Computed values

When a (010)-oriented monoclinic Ba2GeO2Te2 surface [P2_1/m, #11] (12.8 Å thick film) is calculated with HSE12s, the ionization potential is 5.51 eV. When the (001) surface of GeSiO4 [P-421m] (5.6 Å film) is calculated with PBE0@PBE, the calculated smallest direct gap is 5.980 eV. When a (10-10)-oriented rhombohedral BaIrRh2In4 surface [R-3m, #166] (3.9 Å thick film) is calculated with GGA-PBEsol (remark: doubtful), the density of states within about 0.2 eV of the Fermi level is 0.597 states/eV per atom. We ran GAM on a neutral tellurium vacancy (VTe) (site 7 of 9) in a sheet of Hf4ZrSTe9 (30-atom supercell, elemental reference states) (remark: doubtful: it includes the strain energy of another functional's geometry) and found that its formation energy is 1.63 eV.